crystal; symmetry; functional; remark; result
Hf12In3Bi; P4/mmm; r2SCAN; -; electronic DOS at the Fermi energy 0.62 per eV per atom
MoRh2Pd; #59; r2SCAN; -; "real dielectric function ε1(633 nm) 4.5; ε2 at 633 nm 51"
Ba2Pd(PO4)2; #12; r2SCAN; -; me*[010] 0.84 m0
ordered Hf0.5Zr0.5AsTe; #44; r2SCAN; -; "real dielectric function ε1(633 nm) 8.7; ε2 at 633 nm 12"
Sc2RhGa8; #123; r2SCAN; -; "3d-projected local density of states at the Fermi level per eV per scandium atom 0.45; 4d-projected local density of states at the Fermi level per eV per rhodium atom 0.32; 4s-projected local density of states at the Fermi level per eV per gallium atom 0.064; 4p-projected local density of states at the Fermi level per eV per gallium atom 0.20"
SrAu2Sn3; C2/m; r2SCAN; -; "450 nm reflectance 57 %; 550 nm reflectance 57 %; 633 nm reflectance 59 %; 650 nm reflectance 60 %"
Y5ScAg4; P4/mmm; r2SCAN; metallic, and in good metals electrons carry most of the heat; "Pugh's ratio B/G 2.10; speed of sound (longitudinal) 4.16 km s⁻¹; transverse elastic wave velocity vt 2.25 km s⁻¹; average sound velocity 2.51 km s⁻¹; T_Debye 255 K; minimum lattice contribution to the thermal conductivity 0.56 W/m-K"
Ti9Co2Ru18B8; #127; r2SCAN; -; "per-atom electron population of the occupied Ti(3d) states 2.7; normalized first moment of the occupied Ti 3d projected density of states about EF -2.21 eV; per-atom electron population of the occupied Co(3d) states 7.5; normalized first moment of the occupied Co 3d projected density of states about EF -3.27 eV; per-atom electron population of the occupied Ru(4d) states 7.3; normalized first moment of the occupied Ru 4d projected density of states about EF -2.87 eV"